TaVFe4 (F-43m, #216) was studied in HISS, where its density of states within about 0.4 eV of the Fermi level equals 0.276 states/eV per atom, its spin polarisation near the Fermi level equals 22.98 % and its largest spin moment on one atom equals 2.807 μB.

MnPdNi (P-6m2, #187) was studied in r²SCAN, where its density of states within about 0.4 eV of the Fermi level equals 0.603 states/eV per atom, its spin polarisation near the Fermi level equals -45.52 % and its largest spin moment on one atom equals 3.926 μB.

The neutral point defect Pd_Sc (14-fold site) in Sc3PdAg2 (P4/mmm, #123) (24 atoms/cell) was studied in optB88-vdW, where its density of states within about 0.4 eV of the Fermi level equals 0.894 states/eV per atom.

Within MS-B86bl, the point defect Au_Zn in Mg2IrZn2 (C2/c, #15) (on 1 of 12 sublattice sites) is found to have a density of states within about 0.4 eV of the Fermi level of 0.335 states/eV per atom.

Zr substituting for Fe (next to 4 Fe and 4 Si) in Fe3Si (Fm-3m) (1 in 24) was studied in BEEF-vdW, where its density of states within about 0.4 eV of the Fermi level equals 0.844 states/eV per atom, its spin polarisation near the Fermi level equals -16.38 %, its net spin moment of the cell equals 41.67 μB and its largest spin moment on one atom equals 2.518 μB.

Within HSE12s, the point defect Cd_Nb in NbIr (P4/mmm, #123) (on 1 of 16 sublattice sites) is found to have a density of states within about 0.4 eV of the Fermi level of 0.636 states/eV per atom.

Within r²SCAN, Fe3Co4Pt2Ni (P4mm) is found to have a density of states within about 0.4 eV of the Fermi level of 0.554 states/eV per atom, a spin polarisation near the Fermi level of -55.80 % and a largest spin moment on one atom of 3.121 μB.

Within GGA-PBEsol, the point defect Se_As (next to 1 As and 5 In) in InGaAs2 (Amm2, #38) (on 1 of 24 sublattice sites) is found to have a density of states within about 0.4 eV of the Fermi level of 0.346 states/eV per atom.

The point defect Ca_Ba in BaGa3Al4 (P4/mmm, #123) (on 1 of 4 sublattice sites) was studied in r²SCAN, where its density of states within about 0.4 eV of the Fermi level equals 0.240 states/eV per atom.

Within r²SCAN, AlRh7Ni6Ag2 (I-42m, #121) is found to have a density of states within about 0.4 eV of the Fermi level of 1.216 states/eV per atom.

The point defect Si_Al (site 2 of 7) in MoAl4 (P1, #1) (on 1 of 24 sublattice sites) was studied in HSE06, where its density of states within about 0.4 eV of the Fermi level equals 0.187 states/eV per atom.

The neutral point defect V_La (site 3 of 5) in La12Y3Sc (P4/mmm, #123) (32 atoms/cell) was studied in SG4, where its density of states within about 0.4 eV of the Fermi level equals 1.560 states/eV per atom.

Within HSE06, the point defect Ti_Zr in Ba2ScZrO6 (Fm-3m, #225) (on 1 of 4 sublattice sites) (remark: doubtful) is found to have a density of states within about 0.4 eV of the Fermi level of 0.253 states/eV per atom.

A neutral Al-on-Ga antisite (site 4 of 4) in Ga2Al2N3As (Cm) (32-atom cell) was studied in r²SCAN, where its density of states within about 0.4 eV of the Fermi level equals 0.040 states/eV per atom.

Within GGA-PBEsol, the neutral point defect Vac_Ta (site 3 of 3) in Ta3TiVC5 (I4mm, #107) (50 atoms/cell) is found to have a density of states within about 0.4 eV of the Fermi level of 0.327 states/eV per atom.

Within LDA, WPd3Cu2 (P4/mmm) is found to have a density of states within about 0.4 eV of the Fermi level of 0.660 states/eV per atom.

Zr4NiGa (P4/mcc, #124) was studied in GGA-PBEsol, where its density of states within about 0.4 eV of the Fermi level equals 1.225 states/eV per atom, its elastic constant C11 equals 172.7 GPa, its elastic constant C12 equals 107.0 GPa, its elastic constant C13 equals 92.48 GPa, its elastic constant C33 equals 156.5 GPa and its elastic constant C44 equals 23.77 GPa.

Within HSE06, Y substituting for Zr (site 1 of 2) in ZrCo3B2 (R-3m) (1 in 6) is found to have a density of states within about 0.4 eV of the Fermi level of 0.328 states/eV per atom.

The point defect Si_Sb in PdPtSb2 (P-3m1, #164) (on 1 of 18 sublattice sites) was studied in GGA-PBEsol, where its density of states within about 0.4 eV of the Fermi level equals 0.463 states/eV per atom.

Within r2SCAN+rVV10, the neutral point defect Cu_Al in BaCu2Al3 (P6/mmm, #191) (36 atoms/cell) is found to have a density of states within about 0.4 eV of the Fermi level of 0.381 states/eV per atom.

The neutral point defect V_Ru (next to 3 Pd, 2 Pt, 3 Ru and 5 Si) in Ru3PtPd2Si3 (Pm, #6) (36 atoms/cell) was studied in rev-vdW-DF2, where its density of states within about 0.4 eV of the Fermi level equals 0.660 states/eV per atom.

The point defect Cd_Ge in Hf4Co7Ge6 (Im-3m, #229) (on 1 of 12 sublattice sites) was studied in optB88-vdW, where its density of states within about 0.4 eV of the Fermi level equals 0.465 states/eV per atom.

SrPt4Ga2 (P42/mnm, #136) was studied in HSE06, where its density of states within about 0.4 eV of the Fermi level equals 0.317 states/eV per atom.

Within r²SCAN, the point defect Pd_Co (next to 4 Co and 8 Ni) in WCo3Ni4 (I4/mmm, #139) (on 1 of 12 sublattice sites) is found to have a density of states within about 0.4 eV of the Fermi level of 0.823 states/eV per atom, a spin polarisation near the Fermi level of -39.72 %, a net spin moment of the cell of 24.62 μB and a largest spin moment on one atom of 2.118 μB.

Within HSE06, the neutral point defect K_i in K8Na3Tl13 (R-3m, #166) (24 atoms/cell) (remark: doubtful: the average over energy may be far from the value at the Fermi level itself, and can even change the other way) is found to have a density of states within about 0.4 eV of the Fermi level of 0.257 states/eV per atom.

Within HSE06, a neutral Sr vacancy in Sr2MnFeO6 (P4/mmm) (40-atom cell) is found to have a density of states within about 0.4 eV of the Fermi level of 0.103 states/eV per atom, a spin polarisation near the Fermi level of 11.45 %, a net spin moment of the cell of 26.14 μB and a largest spin moment on one atom of 3.314 μB.

Within OFR2, Bi replacing Al (next to 10 Al and 2 Mo) in rhombohedral MoAl5 (R-3c) (10% Bi doping) is found to have a density of states within about 0.4 eV of the Fermi level of 0.422 states/eV per atom.

Ta substituting for In in PtIn2 (Fm-3m) (1 in 16) was studied in BLYP, where its density of states within about 0.4 eV of the Fermi level equals 0.471 states/eV per atom.

The point defect Sc_Y (10-fold site) in Y3Pd2 (R-3, #148) (on 1 of 18 sublattice sites) was studied in r²SCAN, where its density of states within about 0.4 eV of the Fermi level equals 0.949 states/eV per atom.

Within GGA-PBEsol, the neutral point defect V_Ir (site 2 of 2) in TaWIr6 (P4/mmm, #123) (32 atoms/cell) is found to have a density of states within about 0.4 eV of the Fermi level of 0.466 states/eV per atom.

Within vdW-DF-cx, Cs2IrFCl5 (I4mm, #107) is found to have a density of states within about 0.4 eV of the Fermi level of 0.636 states/eV per atom, a spin polarisation near the Fermi level of -35.92 % and a largest spin moment on one atom of 0.602 μB.

The point defect Hf_Nb in ZrNbV2Ge2 (P4mm, #99) (on 1 of 4 sublattice sites) was studied in r²SCAN, where its density of states within about 0.4 eV of the Fermi level equals 0.458 states/eV per atom.